DFT results

* K4H3Br in Pmmm: PBEsol conduction-band effective mass 0.50 m_0
* MgSb2O6 in P-31m: PBEsol conduction-band effective mass 0.30 m_0
* MgCd3STe3 in R3m: TM conduction-band effective mass 0.14 m_0
* Mg3Zn4Se7 in R3: r2SCAN+rVV10 conduction-band effective mass 0.17 m_0
* SrCa2Cd3O6 in C2/m: r²SCAN conduction-band effective mass 0.30 m_0
* HgCaC4N4S4 in I-4: optB88-vdW conduction-band effective mass 1.54 m_0
* InAlS3 in C2/m: HSE06+D3(BJ) conduction-band effective mass 0.28 m_0
* Sr2Al2Si2P5N in P1: PBEsol conduction-band effective mass 0.52 m_0
* CsAlSi in P-6m2: rSCAN conduction-band effective mass 0.25 m_0
* LiCuZnSnS2Se2 in P1: HSE06 conduction-band effective mass 0.20 m_0
* HgP2 in Pna21: PBEsol (remark: doubtful) conduction-band effective mass 0.23 m_0
* InAlO3 in R-3: r²SCAN conduction-band effective mass 0.30 m_0
* SnPtO4 in P2/m: r²SCAN conduction-band effective mass 0.62 m_0
* Ga3PAsSb in Imm2: rSCAN conduction-band effective mass 0.06 m_0
* Al5P2AsBi2 in I-4m2: PBEsol (remark: doubtful: the gap is so narrow that the bands may be inverted) conduction-band effective mass 0.15 m_0
* Al5As3Se3 in Pmm2: r²SCAN (remark: doubtful) conduction-band effective mass 0.34 m_0
* Al2AsSb in R3m: PBEsol conduction-band effective mass 0.10 m_0
* ZnSn3O4 in Pmm2: optB88-vdW conduction-band effective mass 0.49 m_0
* In2TiCl6 in C2/m: r2SCAN+rVV10 (remark: doubtful) conduction-band effective mass 1.39 m_0
* CuBiSe2 in R3m: HSE06 conduction-band effective mass 0.12 m_0
* Pb2Cd2S3Te in R3m: AM05 conduction-band effective mass 0.72 m_0
* Ba4SeSH4 in Cmmm: optB88-vdW conduction-band effective mass 0.47 m_0
* Ba4AsBiO in I4mm: PBEsol conduction-band effective mass 0.17 m_0
* CsRbLi2HfSe4 in P2: r²SCAN conduction-band effective mass 1.07 m_0